Formula, Case, Method, Remark, Reaction energy (each species adsorbed separately) [eV]
the reaction RuCp2* → Ru(Cp)* + (Cp)* on Ru(0001), -, r2SCAN+rVV10//rev-vdW-DF2, this method puts whole depositions too far uphill, -2.42
the reaction SiF4* → SiF3* + F* on Mo(110) precovered with 14.3 Si per nm², 1.12 nm² cell, r2SCAN+rVV10//rev-vdW-DF2, not checked against measurements, -0.35